Calculated properties

When hexagonal V3GaC2 [P6_3/mmc] is calculated with DFT-r2SCAN, the shear modulus is 152 GPa and the Young's modulus is 369 GPa. When orthorhombic NbMo5 [Cmmm] is calculated with DFT-r2SCAN, the shear modulus is 114 GPa and the Young's modulus is 298 GPa.